DFT results

Crystal; Space group; System; Functional; Remark; Isotropic hf interaction constant a of ⁶⁹Ga [MHz]; Dipolar hyperfine coupling T(⁶⁹Ga) (A∥ = A_iso + 2T) [MHz]
β-gallium(III) oxide; -; pair made of titanium replacing gallium and lithium replacing gallium (Ti_{Ga}–Li_{Ga}), charge 0, spin 1/2, on the Ga site with 4 O at a mean 1.84 Å and the Ga site with 6 O at a mean 2.00 Å, about C1 symmetry, nucleus: Ga with 6 O at 1.92 to 2.08 Å, 2.01 Å from the atom with the most spin; PBEsol on HSE06 geometries; the isotropic part lacks core polarization; -56.1; -0.44
cubic gallium phosphide; -; pair made of a vacant gallium site and nitrogen replacing phosphorus (Va_{Ga}–N_{P}), charge -1, spin 1, about C3v symmetry, nucleus: Ga with 4 P at 2.36 to 2.37 Å, 4.6 Å from the atom with the most spin, mean of 6 alike; PBEsol on HSE06 geometries; the isotropic part lacks core polarization; -4.11; -0.13
wurtzite gallium nitride; -; pair made of sulfur replacing nitrogen and iron replacing gallium (S_{N}–Fe_{Ga}), charge +1, spin 5/2, about C3v symmetry, nucleus: Ga with 4 N at 1.94 to 1.96 Å, 3.23 Å from the atom with the most spin, mean of 6 alike; r2SCAN on HSE06 geometries; "the isotropic part lacks core polarization; in a test radical the isotropic part was over 25% off the all-electron value"; 8.77; 1.20
zinc-blende GaAs; F-43m; Ti on Ga's site, charge 0, spin 1/2, about D2d symmetry, nucleus: Ga with 4 As at 2.45 to 2.46 Å, 4.01 Å from the atom with the most spin, mean of 4 alike; DD-PBE0 on HSE06 geometries; the isotropic part lacks core polarization; 0.92; -0.70
rutile TiO2; P42/mnm; Ga on Ti's site next to a vacancy of O, charge 0, spin 1/2, about C1 symmetry, nucleus: Ga with 5 O at 1.83 to 1.95 Å, part of the defect, 7.3 Å from the atom with the most spin; DD-PBE0 on HSE06 geometries; "the defect's images may have set the spin's place; the isotropic part lacks core polarization"; 0.69; -0.03
InGaZnO4; P2/m; Li on Zn's site next to interstitial F, Ga and Zn ordered in rows, charge -1, spin 1/2, about C1 symmetry, nucleus: Ga with 1 F at 1.87 Å and 5 O at 1.90 to 2.14 Å, 2.14 Å from the atom with the most spin; HSE06; the isotropic part lacks core polarization; -40.6; 0.79
alpha-Al2O3; R-3c; Ga on Al's site next to interstitial O, charge -1, spin 1/2, about C1 symmetry, nucleus: Ga with 6 O at 1.90 to 2.15 Å, part of the defect, 4.08 Å from the atom with the most spin; PBEsol on HSE06 geometries; "this charge is never the stable one; the isotropic part lacks core polarization"; -21.6; 3.66